DFT results

With r2SCAN ΔSCF on r2SCAN+rVV10 geometries, we obtain for a C atom (in C2H5Zn; bonded to 3 H and C) of the adsorbed product of the step N-H* + ZnEt2 → N-ZnEt* + C2H6 on NH-terminated TiN(111) (1 ML of NH on the sites of the next N layer) (coverage 1.08 per nm²) (remark: not checked against measurements; an idealized termination; the product may have lower forms; the hole is probably overscreened in this small cell) a C 1s CLS (reference: C bonded to 3 H and C in gas-phase Et2Zn, work function φ of the adsorbate-free surface added) of -2.06 eV and a final-state (screening) part of the C 1s shift (relative to C bonded to 3 H and C in gaseous ZnEt2, after adding the adsorbate-free surface's work function) of -1.42 eV.
Calculations on a surface Zr atom (bonded to 6 O, and to Cl of the adsorbate; 0.9 Å below the adsorbate-free surface's top heavy atom; one of 2 alike) beside intact adsorbed SiCl4 on bare monoclinic-phase ZrO2 (-111) substrate (coverage 0.75 per nm²) with HSE06 ΔSCF on r2SCAN+rVV10 geometries (remark: its lab check passed, but had no case like this; at best metastable, as a reacted form is lower; less sure for a transition metal in a compound) yield a Zr 3d5/2 CLS relative to the substrate component of 0.13 eV.